DFT results

Calculations on an O atom (bonded to 1 In and 2 Ga; 2.76 Å from the defect) at interstitial H (charge -1; as H on metal; nearest metals Ga at 1.5 Å, In at 2.7 Å, Ga at 2.8 Å, Ga at 3.5 Å and Ga at 3.6 Å) in amorphous In-Ga oxide (In:Ga = 1:2) with HSE06 on r²SCAN geometries (remark: such values missed their lab check; a learned potential made the glass; usually not the lowest form at this charge; includes a lasting rearrangement of the glass) yield a nuclear quadrupole coupling constant C_Q of ¹⁷O of 6.53 MHz. Calculations on a cobalt-on-zirconium substitution (Co<sub>Zr</sub>) in orthorhombic lead zirconium oxide (under the most favourable growth conditions for the dopant, Δμ_Co = -1.77 eV and Δμ_Zr = -9.04 eV relative to the elemental phases) with r²SCAN with HSE06 band edges (remark: not checked against measurements) yield a formation energy in the -1 charge state with the Fermi level at the valence band maximum of 2.64 eV, a formation energy in the -2 charge state with the Fermi level at the valence band maximum of 4.26 eV, a formation energy in the -3 charge state with the Fermi level at the valence band maximum of 7.81 eV, a formation energy in the -4 charge state with the Fermi level at the valence band maximum of 11.38 eV, a formation energy in the -5 charge state with the Fermi level at the valence band maximum of 14.90 eV and a defect formation energy at mid-gap of 0.40 eV.